{"formula": "lead selenide (PbSe3)", "sg": "P21/m", "xc": "r²SCAN+rVV10", "total magnetic moment per atom [μB/atom]": 0.0}
{"formula": "Heusler Ni2MnGe", "sg": "Fm-3m", "case": "(110) facet", "xc": "r2SCAN", "surface formation energy [J/m2]": 1.4}
{"formula": "potassium lithium sulphate", "sg": "Pna21", "xc": "HSE06", "theoretical energy band gap [eV]": 7.3}
{"formula": "ordered Mg0.75Zn0.25Te", "sg": "I-42m", "xc": "a fit to the RPA's screening (on r²SCAN's bands)", "inverse screening length μ [Å⁻¹]": 1.11}